CdGeN2 (space group P3m1), +3% (10-10) biaxial strain
functional: GGA-PBEsol
remark: doubtful: the gap is so narrow that the bands may be crossed or inverted
computed electronic band gap: 0.03 eV

LaO6Sn2Ta (space group Pmm2)
functional: GGA-PBEsol
hole effective mass mh* harmonically averaged over directions: 0.666 m₀

ordered Ge0.5Si2Sn0.5C2 (space group P3m1)
functional: GGA-PBEsol
volume per atom: 13.1 Å^3/atom

CSi2Sn (space group Pmm2), P = 6 GPa
functional: GGA-PBEsol
mean density of states in a window of roughly ±0.2 eV centred on EF: 0.242 states/eV per atom
average Fermi velocity: 8.830 10⁵ m/s

Pt6Ge2Si (space group P-6), -2.4% biaxial strain in the (11-20) plane
functional: r²SCAN
mean density of states in a window of roughly ±0.2 eV centred on EF: 0.180 states/eV per atom
energy difference ΔE with respect to the unstrained lattice: 3.624 meV/atom
average in-plane stress (σxx + σyy)/2 (tensile > 0): -1.674 GPa

C2SiTi (space group P3m1), P3m1-ordered, unlike-pair fraction 12%
functional: GGA-PBEsol
remark: doubtful: it includes the strain energy of another functional's geometry
formation energy from the elements: -0.16 eV/atom

CHf5N4 (space group R-3m), -2.4% (0001) biaxial strain
functional: GGA-PBEsol
a-axis length: 3.124 Å
c-axis length: 39.87 Å
crystallographic density Dx: 14.20 g/cc
mean NN distance: 2.231 Å
shortest C–neighbor distance in the first coordination shell: 2.234 Å
longest C bond length in the first coordination shell: 2.234 Å

stannite CdCu2GeSe4, -3.6% (001) biaxial strain
functional: r²SCAN
volume per atom: 22.5 Å^3/atom